Calculations on Ra2TiTcO6 (Amm2) with r2SCAN+rVV10 yield a calculated energy gap of 1.40 eV.

Calculations on Na2NiO2 (Immm) (no spin) with r2SCAN+rVV10 yield a calculated energy gap of 1.36 eV.

Calculations on MnFeSe2 (Ibam) with hybrid DFT (HSE06) yield a calculated energy gap of 1.68 eV.

Calculations on LiBr3 (C2/m) with r2SCAN+rVV10 yield a calculated energy gap of 1.67 eV.

With DFT (r2SCAN), we obtain for CuFeF6 (P312) a calculated energy gap of 0.92 eV.

With hybrid DFT (HSE06), we obtain for TaNS (P63mc) a calculated energy gap of 1.59 eV.

Calculations on Cd5Mn3I16 (C2) with r2SCAN+rVV10 yield a calculated energy gap of 2.10 eV.

With r2SCAN+U, we obtain for zircon-type HoCrO4 (remark: 4f levels left out) a calculated energy gap of 0.38 eV.

Calculations on TaTc (Pm-3m) with r2SCAN+rVV10 yield a calculated energy gap of 0.00 eV.

Calculations on TlCuTe (Pnma) with hybrid DFT (HSE06) yield a calculated energy gap of 0.60 eV.

Calculations on Ca2Cu3O4Br2 (I4/mmm) with r2SCAN+rVV10 yield a calculated energy gap of 0.54 eV.

Calculations on Pb(AsF6)F (P-1) with hybrid DFT (HSE06) yield a calculated energy gap of 6.03 eV.

With DFT (r2SCAN), we obtain for KScSnO4 (Pm) a calculated energy gap of 3.51 eV.

Calculations on HfIrH (Cmcm) with DFT (r2SCAN) yield a calculated energy gap of 0.00 eV.

With hybrid DFT (HSE06), we obtain for CdGaAlTe4 (I-4) a calculated energy gap of 2.23 eV.

Calculations on CaMn2O4 (Fddd) with DFT (r2SCAN) yield a calculated energy gap of 1.92 eV.